* amorphous SiO2 with 4.1×10¹⁴ OH/cm², reaction O-H* + HfCl4 → O-HfCl3* + HCl at a full inhibitor layer of bis(dimethylamino)dimethylsilane (bound by SiMe2(NMe2)2 + H* → SiC4H12N* + C2H7N; 2.1 per nm²), less one molecule per cell,, 1.45 nm² cell, gas at 10 Pa: transition-state theory on rev-vdW-DF2//r2SCAN+rVV10 (remark: not checked against measurements; an unconfirmed saddle; one patch of a glass that a learned potential made; the reference layer relaxed to a lower form; the slab has a lower form; with estimated vibrations) log10 of the net rate per site in s⁻¹, ignoring competing reactions (150 °C) 1.9, log10 of the net rate per site in s⁻¹, ignoring competing reactions (250 °C) 1.3, log10 of the net rate per site in s⁻¹, ignoring competing reactions (350 °C) 1.0
* elementary step HCO* + * → CO* + H* on Mo(321): r2SCAN+rVV10//rev-vdW-DF2 (remark: the same calculation in rev-vdW-DF2 missed its lab check) activation barrier from the adsorbed reactant 0.59 eV
* monoclinic HfO2 (space group P21/c), interstitial Co, charge 0, spin 1/2, about C1 symmetry, nucleus: Hf with 7 O at 2.10 to 2.26 Å and 1 Co at 2.75 Å, 2.75 Å from the atom with the most spin: DD-PBE0 on HSE06 geometries (remark: hardly checked against measurements for such a metal; the orbital term is left out, and may be large; the isotropic part lacks core polarization) isotropic ¹⁷⁷Hf hyperfine coupling a -5.23 MHz, axial ¹⁷⁷Hf hyperfine coupling b (A∥ = a + 2b) -4.28 MHz
* amorphous hydrogenated silicon carbonitride (a-SiCN:H) containing 39 at.% hydrogen (Si36N22C28H54 model), reaction Si-H + CH3OH → Si-OCH3 + H2 of one molecule with one Si-H bond, at one 1.49 Å bond picked for a low transition state, with the attacked Si bonded to 1 H, 2 N and 1 C, and the leaving H to 1 Si, at the transition state: r2SCAN+rVV10 (remark: the glass is a bond-switching model; other bonds change too) imaginary wavenumber with the rest of the glass held still 106 cm-1, distance from the attacked Si to the leaving H 2.17 Å, distance from the attacked Si to the molecule's O 2.64 Å, distance from the molecule's O to the transferred H 1.93 Å, distance from the leaving H to the transferred H 0.77 Å